{"compound": "3C-carborundum", "space_group": "#216", "system": "Ge_Si, charge-neutral", "method": "r2SCAN + T-matrix", "remark": "not checked against measurements", "resonance frequency for phonon scattering [THz]": 6.2}